Calculated properties

subsurface interstitial B under the Sc-terminated ScSi(010) surface, axes c < a < b, 1.7 B atoms/nm², most stable site up to 2.15 Å deep | rev-vdW-DF2 (remark: this method missed its lab check on pure metals; run without spin, though it may be magnetic; metastable, as a structure with a displaced host atom lies over 1 eV lower) | absorption energy (B taken from gaseous BH3 minus 3/2 H2, negative if exothermic): 0.60 eV | energy relative to B on the surface: -0.01 eV
subsurface S_i in TaSi$_2$(10$\bar{1}$2) (Si termination), 1.0 S atoms/nm², lowest-energy site 2.15–4.3 Å below the surface | r2SCAN+rVV10 on rescaled rev-vdW-DF2 geometries (remark: the same calculation in rev-vdW-DF2 missed its lab check on pure metals; a host atom moved far off its site; metastable, as a structure with a displaced host atom lies over 1 eV lower) | absorption energy (S taken from gaseous H2S minus H2, negative if exothermic): 4.63 eV | energy relative to S on the surface: 6.84 eV
interstitial H in the subsurface region of the Si-terminated h-MoSi$_2$(10$\bar{1}$1) surface, 1.4 H atoms/nm², lowest-energy site 2.15–4.3 Å below the surface | BEEF-vdW on rescaled rev-vdW-DF2 geometries (remark: the same calculation in rev-vdW-DF2 missed its lab check on pure metals) | absorption energy (H taken from gaseous ½ H2, negative if exothermic): 1.19 eV | energy relative to H on the surface: 1.52 eV